First-principles data

* a-Si3N4 with an areal density of 4.3 per nm² for NH2 and 4.3 per nm² for NH, reaction N-H* + SiHCl3 → N-SiHCl2* + HCl, slab cell with a surface area of 1.16 nm²: ωB97M-V//r2SCAN+rVV10 (remark: r2SCAN+rVV10 missed its lab check on barriers; includes a surface proton's move; its edge-sharing tetrahedra may be unusually reactive; one patch of a glass that a learned potential made; the slab has a lower form) activation barrier (from the adsorbed state) 0.62 eV
* bare TiN(100), reaction triazole → C2H2N3* + H* (by N-H scission, with the H going to the surface's N; triazole = 1,2,4-triazole), 1.16 nm² cell: r2SCAN+rVV10 (remark: this method missed its lab check on barriers) activation barrier (from the adsorbed state) 0.27 eV, transition-state energy (relative to the separated reactants) -0.88 eV
* Ta2O5 (amorphous), reaction Ta-O + H2O → Ta-OH + H-O of one molecule with one Ta-O bond, scission of a representative 1.81 Å bond, with 5 O around the attacked tantalum and 2 Ta subtending 141° at the leaving oxygen: r2SCAN on r2SCAN+rVV10 geometries (remark: barely checked against measurements; a learned potential made the glass; other bonds change too; probably about 0.2 eV too low, to judge by coupled cluster on molecules; the search is unsure in glasses with a metal; includes the molecule's move from another atom, where it may react more easily; the attacked bond doesn't fully break) activation barrier (from the molecule's lowest state beside the bond) 1.26 eV
* hydroxylated alpha-Al2O3 (0001) surface with 15.3 bridging OH groups per square nanometre, reaction O-H* + GaEt3 → O-GaEt2* + C2H6 (first ligand exchange), lateral cell area of 1.37 nm²: ωB97M-V//r2SCAN+rVV10 (remark: r2SCAN+rVV10 missed its lab check on barriers; a higher saddle may lie on the way; a lower path may exist) activation barrier (from the adsorbed state) 1.34 eV, transition-state energy (relative to the separated reactants) 0.02 eV, reverse barrier (from the adsorbed products) 1.98 eV, overall barrier (largest rise from any state to a later one, desorption included) 1.34 eV
* Si(111) surface with each topmost Si atom bonded to one F atom, etch step (*Si)3SiF + MeOH(g) → (*Si)3Si(OCH3) + HF(g) (MeOH replacing F), 1.15 nm² slab model: HSE06-D3(BJ)//r2SCAN+rVV10 with a CCSD(T) cluster correction (remark: r2SCAN+rVV10 missed its lab check on barriers) activation barrier (from the adsorbed state) 0.99 eV, transition-state energy (relative to the separated reactants) 0.69 eV, reverse barrier (from the adsorbed products) 0.76 eV, overall barrier (largest rise from any state to a later one, desorption included) 0.99 eV
* unpassivated clean InN(11-20) surface, reaction Ga (adatom) + In (top layer) → Ga (top layer) + In (adatom) (an adatom's exchange into the top layer), lateral cell area of 1.40 nm²: r2SCAN+rVV10 (remark: not checked against measurements) activation barrier (from an intermediate) 1.17 eV, reverse barrier 2.14 eV, overall barrier (largest rise from any state to a later one) 1.17 eV
* α-cristobalite SiO2(101) with single silanols (one OH per surface Si) at 4.9 per nm², reaction O-H* + SiMe3(OMe) → O-SiMe2(OMe)* + CH4 (first ligand exchange), lateral cell area of 1.63 nm²: ωB97M-V//r2SCAN+rVV10 with a CCSD(T) cluster correction (remark: r2SCAN+rVV10 missed its lab check on barriers) activation barrier (from the adsorbed state) 2.16 eV, transition-state energy (relative to the separated reactants) 1.35 eV, reverse barrier (from the adsorbed products) 3.46 eV
* otherwise H-terminated Ge(110), reaction SiH2Cl2(g) → SiHCl2* + H* (dissociative adsorption) at two bonded surface atoms (bare Ge and bare Ge), lateral cell area of 1.36 nm²: r2SCAN+rVV10 (remark: this method missed its lab check on barriers) activation barrier (from the adsorbed state) 0.72 eV, transition-state energy (relative to the separated reactants) 0.34 eV, reverse barrier 2.08 eV, overall barrier (largest rise from any state to a later one) 0.72 eV
* bare W(110) slab, reaction [C2H3O2]* + MoOF4 → F* + [C2H3O2]MoOF3* at a full inhibitor layer of acetic acid (bound by AcOH → C2H3O2* + ½ H2; 7.4 per nm²), slab cell with a surface area of 1.48 nm²: optB88-vdW//r2SCAN+rVV10 (remark: not checked against measurements; a higher saddle may lie on the way; from a constrained structure, not a true saddle; the adsorbed precursor is ionized, so this holds only at about one per cell) activation barrier (from the adsorbed state) 2.49 eV
* amorphous HfO2 with 6.7 OH per nm², reaction O-H* + ZrCl4 → O-ZrCl3* + HCl, 1.19 nm² cell: HSE06-D3(BJ)//r2SCAN+rVV10 (remark: r2SCAN+rVV10 missed its lab check on barriers; includes a surface proton's move; one patch of a glass that a learned potential made) activation barrier (from the adsorbed state) 1.06 eV
* amorphous InGaZnO4 with 6.9 OH per nm², reaction O-H* + O-MoO2Cl* → (O)2MoO2* + HCl (later ligand exchange; following O-H* + MoO2Cl2 → O-MoO2Cl* + HCl; the grafted Mo is bonded to one O and one OH of the surface), 1.16 nm² cell: RPBE//r2SCAN+rVV10 (remark: r2SCAN+rVV10 missed its lab check on barriers; one patch of a glass that a learned potential made) activation barrier 0.34 eV, reverse barrier (from the adsorbed products) 0.11 eV, overall barrier (largest rise from any state to a later one, desorption included) 0.34 eV
* bare Cu(111), reaction Mo(cht)(CO)3 → Mo(cht)(CO)2* + CO* (Mo(cht)(CO)3 = tricarbonyl(cycloheptatriene)molybdenum), 0.88 nm² cell: RPBE//r2SCAN+rVV10 (remark: r2SCAN+rVV10 missed its lab check on barriers; a higher saddle may lie on the way; the adsorbed molecule has a nearly broken bond) activation barrier (from the adsorbed state) 0.45 eV